Simulation summary

With PBEsol, we obtain for Cs3BrCl2 (#63) a mean electronic relative permittivity of 2.575 and a long-wavelength refractive index (mean over directions) of 1.605. With SOGGA, we obtain for MgHfSiO5 (#9) a mean electronic relative permittivity of 3.395 and a long-wavelength refractive index (mean over directions) of 1.843.